Computed values

Q: What does r2SCAN give for the rocksalt titanium(III) nitride (001) surface in Fm-3m (8.3 Å thick film)?
A: The WF is 2.56 eV.
When TiN (Fm-3m) is measured, the work function is 4.5 eV (approximate value).

Task: estimate the PBE result for CdHgSb2S4Cl2 in Pmn21.
Answer: directional harmonic mean hole mass ⟨1/mh*⟩⁻¹ 1.451 mₑ and excess enthalpy over a mechanical mixture of Pnma CdSbS2Cl and Pnma HgSbS2Cl -0.162 meV/atom

Task: estimate the r²SCAN+D4 result for a sheet of In4Se3S in C2/m (2 layers).
Answer: EA 4.38 eV

Task: estimate the PBE result for the (110) facet of periclase (magnesium monoxide) (13.4 Å thick film).
Answer: EA 2.45 eV
When MgO (Fm-3m) is measured, the electron affinity is 0.85 eV.